DFT results

At the r2SCAN ΔSCF on r2SCAN+rVV10 geometries level, a C atom (in a molecule with no bond to the surface; bonded to 3 H and N; C-N 1.45 Å; one of 7 alike) of intact adsorbed Sn(NMe2)4 on α-cristobalite SiO$_2$(101) with OSiMe3 and OH coverages of 2.4 and 2.4 nm⁻² (adsorption density 0.61 nm⁻²) (remark: its lab check passed, but had no case like this; one of several forms of this termination; at best metastable, as a reacted form is lower) shows a C 1s core-level binding energy (CLBE, from the surface's pre-adsorption vacuum level, aligned to one measured peak) of 290.47 eV.
According to PBEsol ΔSCF on r2SCAN geometries, Li on Ga's site next to a vacancy of N in wurtzite GaN in P63mc (charge -1, atom: N with 3 Ga at 1.88 to 1.90 Å and 1 Li at 1.95 Å, 2.0 Å from the defect) (remark: such values missed their lab check) has a N 1s core-level binding energy shift from the defect-free crystal of -1.31 eV.
According to PBEsol on r2SCAN geometries, a single Ir impurity in porous organosilicate glass (SiCOH) with methyl groups numbering two-thirds of the Si atoms (ε$_F$ = E$_g$/2, referenced to the VBM) (remark: not checked against measurements; the glass is a bond-switching model) has an energetically favoured charge state of 0.00 e.
At the r2SCAN on HSE06 geometries level, a N-on-O substitution next to a N-on-O substitution in hafnium oxide in Pca2$_1$, orthorhombic (charge +1, spin 1/2, on the O site with 3 Hf at a mean 2.10 Å and the O site with 3 Hf at a mean 2.10 Å, about C1 symmetry, nucleus: O with 4 Hf at 2.10 to 2.31 Å, 2.52 Å from the atom with the most spin) (remark: the electron may be partly the host's own; in a test radical the isotropic part was over 25% off the all-electron value) shows an a$_{iso}$(¹⁷O) of -4.12 MHz and an electron–nuclear dipolar coupling constant T for ¹⁷O (A∥ = A$_{iso}$ + 2T) of -1.69 MHz.
At the GGA-PBEsol level, the band of the Si-N stretch of NH2 bonded to Si (one mode per cell) at the reacting site after the step N-H* + SiMe2(NMe2)2 → N-SiMe(NMe2)2* + CH4 on β-Si$_3$N$_4$(0001) (NH$_2$: 6.0 nm⁻², NH: 6.0 nm⁻²) (A$_{cell}$ = 1.5 nm²) (remark: the product may have lower forms) shows an average bond length for the stretching mode of 1.729 Å.
According to HSE06 on r2SCAN geometries, an O atom (bonded to 1 Ga and 2 Zn; 3.56 Å from the defect) at an O vacancy (charge +2; the missing O was bonded to 2 Ga and 1 Zn; nearest metals Ga at 2.3 Å, Zn at 2.3 Å, Ga at 2.4 Å, Ga at 3.1 Å and Ga at 3.4 Å) in amorphous Ga-Zn oxide (Ga:Zn = 2:1) (remark: such values missed their lab check; a learned potential made the glass) has a ¹⁷O quadrupolar coupling constant C_Q of 4.95 MHz.
At the ωB97X-D3(BJ) level, the post-reaction complex of the ligand exchange RhF$_6$ + BCl$_3$ → RhClF$_5$ + BCl$_2$F in the gas phase (quartet state) shows a B-F bond distance (bond that forms during the reaction) of 1.33 Å and a Mayer bond order of the B–F bond formed in the reaction of 1.25.
At the r²SCAN level, vanadium carbide in Fm$\bar{3}$m, cubic (tensile loading in the [111] direction, uniaxial stress state) (remark: run without spin, though a magnetic state lies lower at the highest stress; past the first instability in r2SCAN) shows a stiffness of the softest long-wavelength acoustic mode at a tensile strain of 10% of 127.8 GPa, a stiffness of the softest long-wavelength acoustic mode at a tensile strain of 17.5% of 26.7 GPa and a stiffness of the softest long-wavelength acoustic mode at a tensile strain of 27.5% of -37.5 GPa.